SCAN gives ordered BaZr0.5Ti0.5O3 (space group P4/mmm) (remark: doubtful) an electron effective mass m* of 0.74 m_e.

MACE-MPA-0+D3(BJ) (machine-learned potential) predicts that HfPt2S6 (space group P-31m) has an elastic stiffness constant C44 of 10.32 GPa and a ν (Hill average) of 0.342.

GGA-PBEsol gives TiVN2 (space group C2/m) (+1.5% uniaxial strain along [001]) a density of states N(E) averaged over approximately EF ± 0.2 eV of 0.384 states/eV per atom, an E(ε) − E(0) of 2.457 meV/atom and a uniaxial stress (+ tensile, − compressive) of 6.049 GPa.

r²SCAN+rVV10 gives Pb4MnSe2Te3 (space group I4mm) (-2.4% biaxial strain in the (001) plane) (remark: not the ground state) an average volume per atom of 29.1 Å3/atom.